Calculated properties

Li4Sn3O8 (R-3m), (11-20) surface by r²SCAN (remark: may be polar) => surface energy γ 1.8 J m-2
Hf2Sb3Te (Pnnm), (310) surface by r²SCAN+rVV10 => surface energy γ 0.8 J m-2